DFT (PBEsol) gives wurtzite Al0.67Sc0.33N with substitutional Zn (4.17% of cations) and substitutional O (4.17% of anions) (cell relaxed to zero stress, single Al30Sc16Zn2N46O2 SQS, all units switched together via the layered hexagonal phase) (remark: not checked against measurements) a barrier height for polarization switching of 59.9 meV per formula unit and an E_reversed − E_initial (dopants fixed in place) of 7.8 meV per formula unit.
ωB97M-V//ωB97X-D3(BJ) gives the gas-phase dissociation VCl3(OSiMe3)⁺ → VCl2(OSiMe3) + Cl⁺ (remark: not checked against measurements) a dissociation energy (T = 0 K) of 7.49 eV.
rev-vdW-DF2 gives NH3 on CH2CHCH2-precovered Ru(0001) (2.9 CH2CHCH2/nm²) (cell cross-section 1.02 nm^2) a total net Bader charge summed over the adsorbate atoms of 0.12 e, a ΔΦ (after minus before adsorption) of -0.38 eV and a highest-frequency harmonic mode of the adsorbate of 3449 cm⁻¹.
optB88-vdW//rev-vdW-DF2 predicts that TiI4 adsorbed on Al-terminated γ-TiAl(110) precovered with 8.8 CH3 per nm² (cell cross-section 1.37 nm^2) (remark: the same calculation in rev-vdW-DF2 missed its lab check on clean surfaces; the surface itself rearranges; the layer rearranges into a lower form than its reference; the layer has a lower arrangement that the search missed; the search may have missed a lower arrangement of the layer; may include a further rebuilding of the surface; the layer is metastable) has an adsorption energy, with more negative values meaning stronger binding of -0.92 eV.
PBEsol on HSE06 geometries predicts that a titanium–oxygen defect pair (Ti_{Hf}–O_{i}) in monoclinic HfO2 (charge +1, spin 1/2, about C1 symmetry, nucleus: Ti with 7 O at 1.88 to 2.28 Å, part of the defect, 2.96 Å from the atom with the most spin) has a spin density integrated over the atom's Voronoi cell of -0.005 electrons.
ωB97X-D3(BJ) predicts that the gas-phase reaction Nb(CH3O)3F2 + CH3OH → Nb(CH3O)4F + HF has a R_Nb–F (reacting bond in reactant 1) of 1.89 Å, a first-reactant Mayer bond order for the Nb–F bond that undergoes reaction of 0.89, a q(Nb) (Hirshfeld, reactant 1) of 1.03 e, a length of the hydrogen–oxygen bond that reacts in the second reactant of 0.96 Å and a Mayer bond index for the H-O bond that reacts in the second reactant of 0.98.
r2SCAN+rVV10//rev-vdW-DF2 predicts that CCCO(a) → C2(a) + CO(a) on the rhodium (100) surface (remark: not checked against measurements) has a reaction energy relative to isolated adsorbed species, without coadsorbate interactions of -0.52 eV.
PW6B95-D3(BJ)//ωB97X-D3(BJ) predicts that the metathesis reaction HfH(CH3O)3 + SiH4 → HfH2(CH3O)2 + SiH3OCH3 in the gas phase (remark: not checked against measurements; the saddle lies below the separated products) has an enthalpy of the singlet transition state relative to the separated reactants at 298 K of 44.8 kJ mol⁻¹.
HSE06 hybrid DFT predicts that an aluminum–lithium defect pair (Al_{Ga}–Li_{Zn}) in Ga1 In1 O4 Zn1 (No. 10) (ordered cations, spin moment of 2 μB in the +1 charge state and 1 μB in the 0 charge state) (remark: the pair isn't bound at some charges) has a generalised configuration coordinate offset ΔQ between the +1 and 0 charge states of 2.70 amu^½ Å and a maximum atomic displacement between charge states +1 and 0 of 0.15 Å.
r2SCAN ΔSCF on r2SCAN+rVV10 geometries gives an N atom (in C2H6N; bonded to 2 C, and to Ti of the surface) of reacted ZrCp(NMe2)3 (split into C9H17N2Zr (on Si and Ti) and C2H6N (on Ti)) on bare C54-TiSi2(001) (coverage 0.64 per nm²) (remark: its lab check passed, but had no case like this; the thin slab distorts; the surface is metastable, as it has a lower form; other products may be lower) a N 1s core-level binding energy relative to E_F (calibrated against one experimental peak) of 397.83 eV.
r2SCAN meta-GGA predicts that the (V_O + S) complex near the SiO2/4H-SiC interface, polar faces (d = 0.9 Å into a-SiO2 from interface 1, 4H-SiC(0001) Si face / a-SiO2) (remark: one site in one model; not checked against measurements) has an E_bind of S (isolated-atom reference, positive = stable against loss of the atom), same charge 0 with and without the atom of 3.57 eV, a BE vs. free S atom (E_F at 4H-SiC VB edge, positive = bound) of 3.57 eV, a sulfur binding energy referenced to the isolated atom (Fermi energy at the center of the 4H-SiC bandgap, positive if favorable) of 3.57 eV and a S removal energy referenced to the free atom at E_F = E_v + E_g of 4H-SiC (positive if bound) of 3.57 eV.
LAK with a full core hole on r2SCAN geometries predicts that a random O atom in amorphous GaZnO_x (Ga/Zn = 1/2) (defects: none) (remark: such values missed their lab check; a learned potential made the glass) has an O K-edge onset (σ = 0.25 Mb, 1 eV broadening, calibrated to expt. ZnO peak, avg. of 56 sites) of 532.33 eV, an O K-edge XANES onset energy (minimum across 56 sites, 0.25 Mb cross-section criterion, 1 eV broadening, energy scale aligned with the measured ZnO peak) of 531.37 eV, a photon energy at which the O K-edge absorption cross-section rises to 0.25 Mb (highest of 56 sites, 1 eV broadening, calibrated on the experimental ZnO peak) of 533.21 eV, an O K-edge onset std. dev. (1σ, 56 sites) of 0.35 eV, a site-averaged oxygen K-edge X-ray absorption onset for the 12 atoms bound to 2 gallium and 1 zinc (taken at 0.25 Mb after 1 eV broadening and calibration to the experimental peak of ZnO) of 532.50 eV and a site-averaged oxygen K-edge X-ray absorption onset for the 5 atoms bound to 2 gallium and 2 zinc (taken at 0.25 Mb after 1 eV broadening and calibration to the experimental peak of ZnO) of 532.55 eV.
r2SCAN meta-GGA gives an O atom (bonded to 1 In and 3 Zn; 3.47 Å from the defect) at interstitial H (charge -1; as H on metal; nearest metals Zn at 1.6 Å, In at 2.2 Å, Zn at 2.4 Å, Zn at 3.1 Å and In at 3.3 Å) in amorphous In-Zn oxide (In:Zn = 1:2) (remark: not checked against measurements; a learned potential made the glass; usually not the lowest form at this charge; without the cell's charged background, about 0.2 eV higher per unit of positive charge; with the core hole its sign may differ) an initial-state O 1s core-level binding energy shift relative to the O average in the defect-free film of 0.43 eV and a defect-induced initial-state shift in the O 1s binding energy of the same atom of -0.07 eV.
r2SCAN+rVV10//rev-vdW-DF2 predicts that Cl–H bond cleavage (HCl* → Cl* + H*) on the F-covered (12.1 atoms/nm²) Si termination of tetragonal WSi2(112) (cell cross-section 1.24 nm^2) (remark: the same calculation in rev-vdW-DF2 missed its lab check on clean surfaces' barriers; the surface itself rearranges; the layer rearranges into a higher form than its reference, and a lower one may exist; the layer has a lower arrangement that the search missed; the search may have missed a lower arrangement of the layer; may include a further rebuilding of the surface; the saddle is mainly another motion than the bond's breaking) has a reverse activation barrier from the separately adsorbed products of 2.08 eV.
HSE06 hybrid DFT gives Sn replacing In, plus added F, near the interface of an amorphous HfO2 layer on amorphous In2O3 (0.3 Å from interface 1 on the amorphous In2O3 side) (remark: one site in one model; includes a wider rearrangement of the stack; not checked against measurements) a dissociation energy for release of a free F atom, E_F = E_VBM of a-In2O3 of 3.55 eV and a dissociation energy for release of a free F atom, E_F at midgap of a-In2O3 of 2.53 eV.
rev-vdW-DF2 gives the band of the O-H stretch of hydrogen-bonded OH bonded to Si (one mode per cell) at the reacting site before the step B-O-H* + Hf(NMe2)4 → B-O-Hf(NMe2)3* + HNMe2 (earlier: BCl3 binds at O-H and loses Cl as HCl, then H2O replaces the grafted group's Cl with OH, releasing HCl (twice)) on α-cristobalite SiO2(101) with a single-silanol density of 4.9 nm⁻² (supercell cross-section 1.6 nm²) an average interatomic distance in the bonds that stretch of 0.981 Å.